Crystal, Symmetry, System, Theory, Remark, Result
amorphous In-Zn oxide (In:Zn = 2:1), -, "In atom (bonded to 5 O at 2.05 to 2.23 Å), defect-free, quenched sample 7", r2SCAN, "such values missed their lab check, which had only other elements; a learned potential made the glass", C_Q (e²qQ/h) of ¹¹⁵In -152 MHz; electric-field-gradient (EFG) asymmetry η 0.44
"Mo(211) surface carrying 16.5 adsorbed sulfur atoms per nm², with no termination before adsorption", -, surface unit cell of 0.97 nm², r2SCAN+rVV10, "a rebuilt layer, which a real surface needn't reach; r2SCAN+rVV10's magnetism here may be an artefact", mean atoms-in-molecules (AIM) charge by Bader partitioning for added S with Mo coordination number 3 -0.80 e; average S–Mo bond length of added S bonded to 3 Mo 2.435 Å
AbA BcB stacking state of parallel-aligned bilayer H-WTe₂, -, "stacking listed bottom to top, anions in uppercase", r2SCAN+rVV10, not checked against measurements, E_VBM(K) − E_vac (top side) -4.880 eV; wavefunction weight on layer 1 from the bottom at the valence band edge Ev 1 %; wavefunction weight on layer 2 from the bottom at the valence band edge Ev 99 %; E_CBM(K) − E_vac (top side) -3.759 eV; layer-projected weight of the conduction band minimum (CBM) on layer 1 from the bottom 100 %; layer-projected weight of the conduction band minimum (CBM) on layer 2 from the bottom 0.00 %
gallium on the hafnium site near the interface of a-HfO₂ on a-InGaZn₄O₇, -, "d = 1.2 Å from interface 2 into a-HfO₂, local coordination 6 × O", HISS, one site in one model; involves a charge at which the stack's own anions bond to each other; not converged with the cell's size; the same calculation in HSE06 missed its lab check, Fermi level above the amorphous InGaZn₄O₇ VBM at which charge states +1 and -1 have equal formation energy 1.65 eV
(101̄0)-oriented wurtzite ZnO with H adsorbed on its bare surface to an areal density of 6.0 nm⁻², -, "removal of one surface atom as H2O(g), surface unit cell of 1.34 nm²", rev-vdW-DF2//r2SCAN+rVV10, not checked against measurements; an upper bound, "energy cost of removal at the easiest site found, with any ligands abstracted from the surface 1.32 eV"
GaSb, F-43m, "in biaxial tension in (111), equal strains in the plane, free along its normal", RPBE, not checked against measurements, ideal biaxial tensile strength σid (first peak in true stress) 7.01 GPa; biaxial engineering strain at peak stress 20 %
SiC, P6₃mc, "Fe on Si's site at the Si core of the basal 90° Shockley partial, 4H polytype, Burgers vector 1/3⟨1-100⟩, line along ⟨11-20⟩, glide plane (0001), core structure: glide set, with the double-period reconstruction, one defect per 12.3 Å of line", dielectric-dependent r2SCAN hybrid on r2SCAN geometries, the same calculation in r2SCAN missed its lab check in Si, "binding energy to the dislocation (positive = attractive) for a mid-gap Fermi level, charge state 0 at the core and -1 in the bulk 1.31 eV"
reaction Ti(N(CH3)2)3(Cp)* → Ti(N(CH3)2)3* + (Cp)* on Si-terminated C54-TiSi2(111) precovered with 4.4 I per nm², -, 1.82 nm² surface supercell, RPBE//rev-vdW-DF2, "the layer rearranges into a higher form than its reference, and a lower one may exist; only an estimate, as no saddle converged", transition-state energy relative to the gas-phase reactant 3.54 eV